First-principles data

- C54 TiSi2 (Fddd, No. 70), aluminum–vacancy pair moving on the titanium sublattice, path: the lowest for long-range travel within one plane: DFT-r2SCAN (remark: a rival form or path lies close; not checked against measurements) minimum eigenvalue of ΔPij = Pij(saddle) − ⟨Pij(ground state)⟩, averaged over orientations, P being the elastic dipole tensor (positive for expansion) -1.5 eV, second-largest eigenvalue of the migration dipole tensor P_sad − ⟨Pgs⟩, ground state averaged over its orientations, positive sign for dilation 12.1 eV, max. principal value of the migration dipole tensor, transition state minus orientational average of the ground state (> 0 for expansion) 15.4 eV
- AlSb (F-43m), slip by 1/2[1-10] on (111), in the shuffle set, with 10×10²⁰ free holes per cm³: LDA on r2SCAN geometries (remark: not checked against measurements) unstable stacking-fault energy, also relaxed sideways 706 mJ/m²
- RuO3(OH)(a) → RuO3(a) + OH(a) on the ruthenium (10-11) surface: r2SCAN+rVV10//rev-vdW-DF2 (remark: the same calculation in rev-vdW-DF2 missed its lab check; a bond is so stretched that an adsorbate may be little more than its pieces) activation energy from the adsorbed reactant 0.52 eV
- amorphous SiO2 with 4.1 Si-CH3 groups/nm², methoxo(methyl)bis(methylcyclopentadienyl)hafnium adsorbed, supercell area of 1.45 nm²: transition-state theory on optB88-vdW//r2SCAN+rVV10 (remark: not checked against measurements; one patch of a glass that a learned potential made; the slab may have a lower form) Arrhenius activation energy of molecular desorption at 250 °C 0.86 eV, log10 of the first-order rate constant for molecular desorption in s⁻¹ at 150 °C 8.1, log10 of the first-order rate constant for molecular desorption in s⁻¹ at 250 °C 10.1, log10 of the first-order rate constant for molecular desorption in s⁻¹ at 350 °C 11.4, log10 of the first-order rate constant for molecular desorption in s⁻¹ at 450 °C 12.3
- water-induced Si–Cl bond scission in the SiH2(SiH3)–Cl cluster model of post-halogen-etch Si in aqueous media, 3 additional explicit water molecules, pure water, associative mechanism: ωB97M-V/SMD//B3LYP-D4 (remark: this method missed its lab check; rough, as its top isn't a saddle) gas-phase electronic energy term in the Gibbs free energy barrier ΔG‡ at 25 °C -13.5 kJ/mol, solvation part of ΔG_act (continuum model, T = 25 °C) -1.3 kJ/mol, ΔZPVE term in ΔG‡ (25 °C) 1.7 kJ/mol, ΔH_therm contribution to ΔG‡(25 °C) 3.5 kJ/mol, entropic barrier −TΔS‡ at 25 °C 33.2 kJ/mol
- gas-phase dissociation SnH3(vinyl) → SnH3 + C2H3: CCSD(T)//ωB97X-D3(BJ) (remark: not checked against measurements) dissociation energy at 0 K 3.24 eV
- gaseous AlCl3, name: aluminium trichloride: ωB97M-V//ωB97X-D3(BJ) Al 3s character of the added electron's orbital in the geometry-optimised anion 38 %, Al 3p character of the added electron's orbital in the geometry-optimised anion 28 %, Cl 3p character of the added electron's orbital in the geometry-optimised anion 24 %, contribution from outside the free atoms' occupied shells to the extra electron's orbital in the optimised anion 9 %, excess-electron orbital RMS radius (optimised anion) 2.0 Å
- Al (Fm-3m, No. 225), Al-site Ti at the (111) ISF: r2SCAN (VASP) Bader charge of Ti at the site nearest the fault plane 1.0 e, minimum Ti–Al separation for the site nearest the fault plane 2.788 Å, off-center displacement of Ti at the site closest to the fault plane 0.09 Å, Bader charge on Ti in the bulk-like region far from the fault 1.0 e, minimum Ti–Al distance far from the fault plane 2.809 Å, distance of the Ti atom from its ideal site in the bulk-like region far from the fault 0.00 Å
- amorphous In-Ga-Zn-O (In:Ga:Zn = 1:4:1), Ga atom (bonded to 5 O at 1.87 to 2.02 Å), pristine, quenched model 1: DFT-r2SCAN (remark: such values missed their lab check; a learned potential made the glass) ⁷¹Ga quadrupole coupling constant (C_Q) 14.4 MHz, EFG asymmetry parameter η 0.46
- splitting of Al(CH3)2* into Al(CH3)* and CH3* on the Al3Ti(110) surface with aluminum as the outermost layer: RPBE//rev-vdW-DF2 (remark: this method puts whole depositions too far uphill) ΔE_rxn (species adsorbed separately) -0.04 eV
- wz-AlN with a cation-site Er concentration of 41.7%, no applied stress, one quasirandom Al28Er20N48 supercell, single-domain homogeneous reversal by way of the h-BN-type structure: DFT-r2SCAN (remark: not checked against measurements) ferroelectric switching barrier 162.8 meV per formula unit, energy difference between the reversed and initial states at fixed dopant positions -7.0 meV per formula unit, Psp (half the switching charge along c) 101.6 μC/cm2
- amorphous InGaZnO4 (cooled at 270 K/ps), O atom (bonded to 1 In, 1 Ga and 1 Zn; 2.61 Å from the defect) at an O vacancy holding one H (charge +1; as H on metal; the missing O was bonded to 1 In, 1 Ga and 1 Zn; nearest metals Ga at 1.8 Å, Zn at 1.9 Å, In at 2.2 Å, Zn at 3.2 Å and Ga at 3.2 Å): HSE06 on r2SCAN geometries (remark: such values missed their lab check; a learned potential made the glass) ¹⁷O QCC (C_Q) 5.59 MHz
- Ge, substitutional yttrium dopant (Y_Ge), Δμi = 0 for all elements, relative to the elemental phases: rev-vdW-DF2 with HSE06 band edges (remark: an unsure finite-size correction; not checked against measurements) formation energy (EF = Eg/2) 0.74 eV, equilibrium charge state for a mid-gap Fermi level -1 e
- reactant complex of the gas-phase reaction Hf(N(CH3)2)3Cp + cyclo[OSiH2OSiH2] → Hf(OSiH2OSiH2N(CH3)2)(N(CH3)2)2Cp, singlet; second reactant: a molecular model of a siloxane ring of two Si; surface modeled: silica: ωB97X-D3(BJ) d(Si–N) for the bond formed by the reaction 1.83 Å, MBO of the Si–N bond that forms in the reaction 0.79
- aqueous conversion of [Zr(CH3O3S)(OH)3(H2O)2] (distorted octahedral, singlet, ligand bound by 1 sulfuryl O) to [Zr(CH3O3S)(OH)3(H2O)] (trigonal bipyramidal, singlet, ligand bound by 1 sulfuryl O), balanced by liquid water; ligand, in any protonation state: methanesulfonate: ωB97M-V/SMD//B3LYP-D4 with no outer waters (remark: not checked against measurements) ΔG⦵ at 25 °C 23.3 kJ/mol
- rutile TiO2/SiO2 (110) superlattice, 2 and 1 cation planes in turn, stress-free, space group Cmcm, the ideal rutile cell's axes a ≤ b: r2SCAN+rVV10 (remark: not checked against measurements; functionals give different space groups; one mode may be slightly unstable) a-axis lattice constant 4.497 Å, b lattice parameter 4.497 Å, length of lattice vector c 2.842 Å, formula unit volume Vfu 28.74 Å^3, largest absolute difference between a cell angle and 90° 0.7 °